At the DFT-r2SCAN level, Ca7SnN6 [Ibam, #72] shows a heat of formation of -0.88 eV per atom. At the r²SCAN+U+rVV10 level, RbLiCoBr4 [P21/m, #11] shows a heat of formation of -1.33 eV per atom. According to DFT-r2SCAN, La6Zn2N [P21/c] has a heat of formation of -0.47 eV per atom. According to DFT-r2SCAN, Ca3Mg5Si8O24 [P1, #1] has a heat of formation of -3.15 eV per atom. At the DFT-r2SCAN level, CaMgS2 [R-3m, #166] shows a heat of formation of -2.04 eV per atom. At the r²SCAN+U level, Cu2ZnB2O6 [P21/c, #14] shows a heat of formation of -1.81 eV per atom. At the DFT-r2SCAN level, DyTiGe [P4/nmm] shows a heat of formation of -0.81 eV per atom. According to DFT-r2SCAN, LaPd2In3 [P6/mmm, #191] has a heat of formation of -0.70 eV per atom.